crystal & space group & system & method & remark & result \\
\hline
LiHfCoGe & F-43m, cubic & on the lattice of LiHfIrGe & HSE & - & incompressibility 84 GPa \\
TaAu & Cmme, orthorhombic & - & r²SCAN & - & incompressibility 186 GPa \\
Li2O & Pnma & +1.5% biaxial strain in the (100) plane & AM05 & - & mh* (harmonic average over directions) 1.520 m₀ \\
Mg2Pb3Se3S2 & Imm2 & +1.5% uniaxial strain along [100] & r²SCAN & - & conduction-band effective mass 0.28 m₀ \\
IrSn & P21/c, monoclinic & - & GGA-PBEsol & - & theoretical energy gap 0.00 eV \\
AuNbN2 & R-3m, rhombohedral & - & PBEsol0 & doubtful: differences from other cells or methods may come from unequal k-meshes, smearings or other settings & theoretical minimum direct energy gap 1.105 eV \\
V2Nb7 & C2/m & at 2 GPa & MACE-MPA-0 (machine-learned potential) & - & arithmetic mean of the Voigt and Reuss shear moduli 20.99 GPa; E_Hill 60.48 GPa; ν_VRH 0.441; speed of sound (longitudinal, polycrystalline) 4.945 km/s; S-wave velocity of the polycrystalline material 1.606 km/s; elastic-constant Debye temperature TD 211.4 K \\
Nb2WReSe8 & Pmm2 & - & LDA+SOC & - & total magnetic moment per atom 0.00 μB/atom \\
CoCu2Ni2 & I4mm, tetragonal & - & GGA-PBEsol & - & enthalpy of formation 0.06 eV atom⁻¹ \\
PbZn4S3Se2 & Imm2, orthorhombic & - & r²SCAN & - & theoretical minimum direct energy gap 1.807 eV \\
manganese aluminum & Pm-3m, cubic & -1.5% uniaxial strain along [111] & DFT-LDA & - & total magnetic moment per atom 0.88 μB/atom \\
aluminium vanadate & Cmcm, orthorhombic & - & HSE & - & theoretical energy gap 4.71 eV \\